When Hf3Co2Ga4 (P3) is calculated with HISS, the N(E) within ~0.4 eV of EF is 0.316 states/eV per atom. We ran DFT-PBEsol on Nb substituting for Zr in Zr2IrCo (P4/mmm) (1 in 16) (remark: not the ground state) and found that its N(E) within ~0.4 eV of EF is 0.929 states/eV per atom, its spin polarisation near the Fermi level is -1.57 %, its M_tot per cell is 10.22 μB and its largest atomic spin magnetic moment is 1.205 μB. When a neutral H interstitial defect in UFe4Al8 (C2/m) (26-atom cell, from the pure elements) is calculated with DFT-PBEsol, the formation energy is -0.22 eV. When Lu2MoO6 (I-42m) is calculated with mBEEF, the me* is 2.85 mₑ.